First-principles data

r2SCAN+rVV10 predicts that C10H9N [P21/c] has a calculated direct gap E_g^dir of 3.03 eV.
r2SCAN+rVV10 gives Sr2InSe4 [P-1] a 5s-projected electron count per In site in the occupied bands of 1.0, a VBM-referenced center of mass of the occupied In 5s partial DOS of -6.20 eV, a 5p-projected electron count per In site in the occupied bands of 1.7, a 4p-projected electron count per Se site in the occupied bands of 4.9 and a VBM-referenced center of mass of the occupied Se 4p partial DOS of -1.95 eV.
DFT (r2SCAN) gives monoclinic Be2Sn2AsP3 [C2] a 5s-projected electron count per Sn site in the occupied bands of 1.3, a VBM-referenced center of mass of the occupied Sn 5s partial DOS of -8.02 eV, a 5p-projected electron count per Sn site in the occupied bands of 2.2, a 4s-projected electron count per As site in the occupied bands of 1.4, a VBM-referenced center of mass of the occupied As 4s partial DOS of -10.91 eV and a 4p-projected electron count per As site in the occupied bands of 3.6.
hybrid DFT (HSE06) gives Rb2Ag2PuS4 [C2/m] a calculated direct gap E_g^dir of 1.38 eV.
DFT (r2SCAN) gives orthorhombic Gd2HfO5 [Cmcm] a first-order pressure coefficient of the electronic gap of 5.0 meV/GPa, a calculated change in band gap per unit volumetric strain of -0.74 eV, a calculated slope of the minimum direct gap vs. ln(V/V_0) of -1.20 eV, a slope of ln(magnetic moment) vs. ln(volume) of 0.02 and a bulk modulus −V(∂P/∂V) of 148 GPa.
r2SCAN+rVV10 predicts that C8H2Ni2O6 [R-3] has a VB1–VB2 splitting in the spin channel of the VBM of 0.01 eV.
DFT (r2SCAN) predicts that WC-type ZrS [P-6m2] has an average QTAIM atomic volume of Zr of 15.5 Å^3 and an average QTAIM atomic volume of S of 20.4 Å^3.
r2SCAN+U gives monoclinic CeWO4Br [Pc] an E_f of -2.7 eV per atom.
DFT (r2SCAN) gives tetragonal MgPd4Sb2 [P4/mmm] a modulus of the palladium nuclear quadrupole coupling e²Qq/h of 6.63 MHz and a highest ν_NQR(Pd) of 1.91 MHz.
DFT (r2SCAN) predicts that tetragonal SrNi2Si2N [I4/mmm] has an E_f of -0.8 eV per atom.
r2SCAN+U gives orthorhombic UTaO5 [P2221] a VB1–VB2 splitting in the spin channel of the VBM of 0.00 eV.
DFT (r2SCAN) predicts that orthorhombic FeCoGe4 [Cmmm] has a C44 of 73.6 GPa, a C55 of 76.7 GPa and a C66 of 17.2 GPa.
r2SCAN+rVV10 gives monoclinic Ba6RhN2Cl3 [C2/m] an average QTAIM atomic volume of Ba of 27.8 Å^3, an average QTAIM atomic volume of Rh of 34.6 Å^3, an average QTAIM atomic volume of N of 21.4 Å^3 and an average QTAIM atomic volume of Cl of 34.0 Å^3.
r2SCAN+rVV10 predicts that K2SBr2Cl4 [I4/m] has an energy offset between the first and second valence bands of 0.55 eV.
r2SCAN+rVV10 predicts that orthorhombic TlHg3As2Cl3 [Pbcm] has a b-axis hole effective mass of 0.26 m_e, an effective mass of holes in the c direction of 0.35 m_e and a hole effective mass along the a axis of 1.3 m_e.
hybrid DFT (HSE06) gives BaCo2(PO4)2·H2O [C2] a calculated direct gap E_g^dir of 5.00 eV.